[optB86b-vdW] a bilayer of α-In2Se3 (fourfold side down) on α-In2Se3 (fourfold side up) midway between AcBbA BcCaB and AcBbA CaAbC stacking, under a vertical pressure of 1 GPa, sites lettered from the bottom, anions in capitals (remark: not checked against measurements; a layer's own planes slip at some shifts, so it may keep its form only by symmetry; sensitive to the choice of valence shells): energy (enthalpy) relative to AcBbA BcCaB stacking = 32.78 meV per unit cell, interlayer spacing between the facing atomic planes = 2.982 Å